DFT results

## Cr2TlO5 [Pmn21]
PBE+U results
cell volume per atom: 17.3 Å³ per atom

## HfTiN2 [P-6m2]
DFT-PBEsol results
cell volume per atom: 10.4 Å³ per atom

## Sn3SiO8 [R-3], biaxially strained by +0.5% in the (0001) plane
rigid-ion Morse (force field) results
cell volume per atom: 10.4 Å³ per atom

## Sr2BiNbO6 [P4/mmm], at a pressure of 5 GPa
DFT-PBE results
cell volume per atom: 15.0 Å³ per atom